formula & system & theory & remark & result \\
\hline
amorphous In-Ga-Zn-O (In:Ga:Zn = 4:1:1) & O atom (neighbours Ga at 1.90 Å (which has 6 O), Zn at 1.96 Å (5 O), In at 2.02 Å (5 O); 3.18 Å from the defect) at an O vacancy (charge +2; the missing O was bonded to 3 In and 1 Zn; nearest metals In at 2.4 Å, In at 2.6 Å, Zn at 2.6 Å, In at 2.7 Å and In at 3.3 Å) & r2SCAN ΔSCF & not checked against measurements; a learned potential made the glass; without the cell's charged background, about 0.2 eV higher per unit of positive charge & oxygen 1s core-level binding energy minus its mean value in the film without defects -0.28 eV \\
elementary reaction chain-C6* → CCCC* + C2* on NiSi(111) (Ni/Si termination) & chain-C6: a chain of bare carbon atoms & harmonic transition-state theory on r2SCAN+rVV10//rev-vdW-DF2 & the same calculation in rev-vdW-DF2 missed its lab check on barriers; the saddle has no imaginary mode on a rigid slab; the barrier may be too low, as DFT didn't follow the whole path & log10 of the site-normalized backward rate constant in s⁻¹ at unit coverages, 300 °C -1.8 \\